Al5Co2 in P63/mmc, Pt at the Co position (12-fold site), 1 in 8 by DFT (r2SCAN) → lattice parameter a 7.665 Å, cell parameter along the c axis 7.578 Å, average distance from the impurity site to the 12 nearest atoms 2.687 Å, volumetric strain based on volume per atom 2.106 %
Zn2TiO4 in P4322, Si substituting for Zn (6-fold site), 1 in 8 by DFT (r2SCAN) → lattice parameter a 5.967 Å, cell parameter along the c axis 8.306 Å, average distance from the impurity site to the 6 nearest atoms 1.816 Å, volumetric strain based on volume per atom -1.953 %
InCd2AgSe4 in I-42m, Ga at the In position, 1 in 4 by DFT (r2SCAN) → lattice parameter a 6.134 Å, cell parameter along the c axis 11.93 Å, average distance from the impurity site to the 4 nearest atoms 2.433 Å, volumetric strain based on volume per atom -1.439 %
MoTa2 in P-3m1 by DFT (r2SCAN) → lattice parameter a 4.600 Å, cell parameter along the c axis 5.596 Å, mass per unit volume 14.83 g cm⁻³, nearest-neighbor distance averaged over all atoms 2.788 Å, minimum distance between any two atoms 2.782 Å
TiAl3-type InPd3, Ca at the Pd position (site 2 of 2), 1 in 24 by DFT (r2SCAN) → lattice parameter a 4.109 Å, cell parameter along the c axis 7.729 Å, average distance from the impurity site to the 12 nearest atoms 2.904 Å, volumetric strain based on volume per atom 2.094 %
Sn6SiGe7 in R3m, Pb at the Sn position (site 3 of 6), 16.7% Pb by DFT (r2SCAN) → lattice parameter a 4.292 Å, cell parameter along the c axis 74.20 Å, average distance from the impurity site to the 4 nearest atoms 2.741 Å, volumetric strain based on volume per atom 1.486 %
Ga4CuPt3Ca2 in P-4m2, Ag at the Cu position, 1 in 4 by DFT (r2SCAN) → lattice parameter a 4.261 Å, cell parameter along the c axis 10.30 Å, average distance from the impurity site to the 4 nearest atoms 2.607 Å, volumetric strain based on volume per atom 0.750 %
Al8Mn4La in C2/m by DFT (r2SCAN) (remark: not the ground state) → lattice parameter a 10.40 Å, cell length b 8.987 Å, cell parameter along the c axis 5.229 Å
ReMoNb2Se8 in Pmm2 by rVV10 → lattice parameter a 3.469 Å, cell length b 12.59 Å, cell parameter along the c axis 5.953 Å
BaSrPtZn in R3m, Mg substituting for Sr, 1 in 7 by DFT (r2SCAN) → lattice parameter a 4.457 Å, cell parameter along the c axis 24.24 Å, average distance from the impurity site to the 6 nearest atoms 2.880 Å, volumetric strain based on volume per atom -1.866 %
LaPdGa2Si in C2, In substituting for Si, 1 in 5 by DFT (r2SCAN) → lattice parameter a 6.049 Å, cell length b 10.65 Å, cell parameter along the c axis 4.272 Å, average distance from the impurity site to the 5 nearest atoms 2.730 Å, volumetric strain based on volume per atom 2.735 %
Cu5Sc in P6/mmm by DFT (r2SCAN) → lattice parameter a 4.838 Å, cell parameter along the c axis 4.046 Å
Mo3VSe7Te in P3m1, Sb substituting for Se (site 7 of 7), 3.57% Sb by rVV10 → lattice parameter a 3.402 Å, cell parameter along the c axis 26.27 Å, average distance from the impurity site to the 3 nearest atoms 2.781 Å, volumetric strain based on volume per atom 0.493 %
W4MoO12 in I4/mmm, Ta substituting for W, 1 in 8 by DFT (r2SCAN) → lattice parameter a 7.581 Å, cell parameter along the c axis 7.255 Å, average distance from the impurity site to the 6 nearest atoms 1.970 Å, volumetric strain based on volume per atom 0.302 %
In16P2CAs13 in Amm2 by DFT (r2SCAN) → lattice parameter a 8.467 Å, cell length b 8.492 Å, cell parameter along the c axis 24.19 Å
GaNiCoHf in F-43m by DFT (r2SCAN) → lattice parameter a 6.043 Å
Ge3SSeTe in Cm by DFT (PBEsol) → lattice parameter a 7.060 Å, cell length b 3.958 Å, cell parameter along the c axis 9.616 Å
ordered Cd0.2Hg0.8Te in I-4, Br at the Te position (next to 4 Hg), 6.67% Br by DFT (r2SCAN) → lattice parameter a 10.41 Å, cell parameter along the c axis 6.607 Å, average distance from the impurity site to the 4 nearest atoms 3.082 Å, volumetric strain based on volume per atom 0.969 %
SnSb3Te6, Se at the Te position (site 3 of 6) in a sheet, 1 in 12 by DFT (r2SCAN) → lattice parameter a 4.243 Å, cell length b 7.404 Å, vertical distance between the top and bottom atoms 7.397 Å, average distance from the impurity site to the 6 nearest atoms 3.094 Å, per-atom area change ΔA/A0 -0.890 %
GaVO2 in R-3m by DFT (r2SCAN) → lattice parameter a 2.783 Å, cell parameter along the c axis 19.45 Å, mass per unit volume 5.829 g cm⁻³, nearest-neighbor distance averaged over all atoms 2.003 Å, minimum distance between any two atoms 1.970 Å
Al3CuRu2 in P4/mmm by DFT (r2SCAN) → lattice parameter a 3.034 Å, cell parameter along the c axis 8.595 Å, mass per unit volume 7.272 g cm⁻³, nearest-neighbor distance averaged over all atoms 2.546 Å, average distance from Ru to its 14 nearest neighbors 2.747 Å
theta-Al2Cu in I4/mcm, Ni substituting for Al, 6.25% Ni by DFT (r2SCAN) → lattice parameter a 6.018 Å, cell parameter along the c axis 4.679 Å, average distance from the impurity site to the 15 nearest atoms 2.857 Å, volumetric strain based on volume per atom -1.915 %
ordered Ga0.875Al0.125P in Pm by DFT (r2SCAN) → lattice parameter a 6.339 Å, cell length b 7.696 Å, cell parameter along the c axis 6.657 Å
ThOI2 in R3m by r²SCAN+D3(BJ) → lattice parameter a 4.034 Å, cell parameter along the c axis 24.65 Å, mass per unit volume 7.197 g cm⁻³, nearest-neighbor distance averaged over all atoms 2.826 Å, mean interlayer spacing ⟨d⟩ 8.216 Å